DFT results

r2SCAN+rVV10 run on CdBeTe2 in Cm, at 600 K finished: lattice thermal conductivity κ_L in the a direction = 2.1 W m-1 K-1, κ_lat (b axis) = 3.0 W m-1 K-1, c-axis lattice thermal conductivity = 2.6 W m-1 K-1
DFT-r2SCAN run on yttrium oxyorthogermanate in #15, at 300 K finished: wavenumber below which modes carry 50% of the heat in a polycrystal with 100 nm grains = 67 cm-1, wavenumber below which modes carry 90% of the heat in a polycrystal with 100 nm grains = 229 cm-1
r2SCAN+rVV10 run on BaAgAuSnSe4 in C2 finished: upper limit of the phonon spectrum = 248 cm-1, highest zone-centre LO frequency = 248 cm-1, DOS-weighted average phonon frequency ω_av = 114 cm-1, Debye temperature from the first moment of the phonon density of states = 218 K, widest phononic band gap = 31 cm-1, zero-point energy correction = 21.2 meV atom⁻¹
DFT-r2SCAN run on Cu2ZnSiTe2Se2 in #42 finished: electron Fröhlich coupling constant = 0.218, E_b (electron polaron) = 5.7 meV, polaron mass for electrons = 0.25 m₀, hole–LO-phonon Fröhlich coupling α_h = 0.280, E_b (hole polaron) = 7.3 meV, average energy of the polar longitudinal-optic modes = 26 meV